Calculated properties

We ran MACE-MPA-0 (machine-learned potential) on the (110) surface of Pb2SnSe2Te (space group I4/mmm) (6.1 Å film) and found that its surface energy is 0.10 J/m². We ran LDA on L10 AuCu (space group P4/mmm) and found that its density of states within about 0.2 eV of the Fermi level is 0.315 states/eV per atom and its mean Fermi velocity is 11.08 10⁵ m/s. We ran WC on monoclinic Ge₃Sn (space group C2/m) (remark: doubtful: it includes the strain energy of another functional's geometry) and found that its energy of formation is 0.07 eV per atom. When the (111) surface plane of diamond (C) (16.5 Å film, hydrogen-capped) is calculated with PBE, the electron affinity is 0.83 eV.